DFT results

Sm5Bi6 in P4/nmm, without spin polarization; r2SCAN+rVV10; cell volume per atom: 32.2 Å3/atom
Ta2V4O9 in P-3c1, double counting: following, bands: r2scan, kelvin: 600, wavelength: 633; r2SCAN+DMFT at 600 K with no U on the anions, paramagnetic, at long wavelengths; long-wavelength refractive index from DMFT: 2.27
LaRh2PtB2 in Cmmm; r²SCAN; cell volume per atom: 14.0 Å3/atom
GeB4O8 in C2; r²SCAN; shear modulus of elasticity: 108 GPa; Young's modulus E: 254 GPa